Calculated properties

compound; system; theory; r(Ge–O) (newly formed bond, product) [angstrom]; r(Ge–H) (newly formed bond, product) [angstrom]
(110)-oriented germanium in which every top surface atom carries one H atom; "etch step (*Ge)(*GeH)GeF2 + H2O(g) → (*GeH)GeF2(OH) + *GeH (H2O breaking the Ge-Ge back bond; once the site has reacted with 1 HF), 1.36 nm² surface cell"; r²SCAN+rVV10; 1.77; 1.53